Q: What does PBEsol + spin-orbit coupling give for Ta5Sb4 in I4/m?
A: The plasma energy ħω_p along a is 2.3 eV and the c-axis plasma frequency is 2.8 eV.

Task: estimate the r2SCAN+rVV10 result for monoclinic BaCuSnSe3 in P2_1/m (remark: has imaginary modes; without LO-TO splitting).
Answer: highest phonon wavenumber at q = 0 (without LO–TO splitting) 194 cm-1

Task: estimate the r2SCAN + spin-orbit coupling result for electrons in antifluorite Rb2Se in Fm-3m.
Answer: absolute Seebeck coefficient S(T = 300 K) at doping level N = 1e+18 cm⁻³ -353 μV/K, absolute Seebeck coefficient S(T = 300 K) at doping level N = 1e+19 cm⁻³ -168 μV/K and absolute Seebeck coefficient S(T = 300 K) at doping level N = 1e+20 cm⁻³ -47 μV/K

Task: estimate the HSE06 + spin-orbit coupling result for negative charge carriers (e⁻) in pucherite (bismuth vanadate).
Answer: absolute Seebeck coefficient S(T = 300 K) at doping level N = 1e+18 cm⁻³ -707 μV/K, absolute Seebeck coefficient S(T = 300 K) at doping level N = 1e+19 cm⁻³ -509 μV/K, absolute Seebeck coefficient S(T = 300 K) at doping level N = 1e+20 cm⁻³ -314 μV/K and absolute Seebeck coefficient S(T = 300 K) at doping level N = 1e+21 cm⁻³ -143 μV/K